Computed values

Calculations on Cl substituting for Se in Sc2Se (space group P63/mmc) (1 in 8) with DFT-HSE06 yield a density of states within about 0.4 eV of the Fermi level of 1.026 states/eV per atom.